Simulation summary

TiAuAl (space group I4mm) / DFT-r2SCAN / bulk resistivity at room temperature: 18.8 μΩ·cm
Ga3Sb2 (space group No. 164) / DFT-r2SCAN / bulk resistivity at room temperature: 32.1 μΩ·cm
YPd2AlGa2 (space group No. 164) / DFT-PBEsol / bulk resistivity at room temperature: 28.0 μΩ·cm
TaW (space group No. 11) / DFT-r2SCAN / bulk resistivity at room temperature: 8.5 μΩ·cm
TaHfMo2P4 (space group No. 38) / DFT-r2SCAN / bulk resistivity at room temperature: 30.6 μΩ·cm
CuAl5 (space group I4/mcm) / DFT-PBEsol / bulk resistivity at room temperature: 10.4 μΩ·cm
W4Nb3 (space group No. 166), on the lattice of Ta4Nb3 / DFT-PBEsol / bulk resistivity at room temperature: 6.2 μΩ·cm
Co2Al2Ge (space group No. 164) / DFT-PBEsol / bulk resistivity at room temperature: 10.7 μΩ·cm
YScAg (space group No. 107) / DFT-r2SCAN (remark: doubtful) / bulk resistivity at room temperature: 149.8 μΩ·cm
Au7Pt (space group No. 225) / DFT-r2SCAN / bulk resistivity at room temperature: 3.7 μΩ·cm
Ta3C2 (space group No. 167) / DFT-r2SCAN / bulk resistivity at room temperature: 56.4 μΩ·cm
body-centered tetragonal indium metal, +1% uniaxial strain along [001] / DFT-PBEsol / bulk resistivity at room temperature: 7.6 μΩ·cm [observed: unstrained In (body-centered tetragonal, I4/mmm): resistivity = 8 μΩ cm (273 K)]